Calculated properties

ScBr3 adsorbed on the ScSi (010) face terminated by scandium and silicon (c axis shortest, b axis longest)
functional: optB88-vdW//rev-vdW-DF2
remark: the same calculation in rev-vdW-DF2 missed its lab check on binding energies; the program warned about an electronic state
harmonic Gibbs free energy of adsorption at 10 Pa and 200 °C: -2.78 eV
harmonic Gibbs free energy of adsorption at 10 Pa and 300 °C: -2.50 eV
harmonic Gibbs free energy of adsorption at 10 Pa and 400 °C: -2.23 eV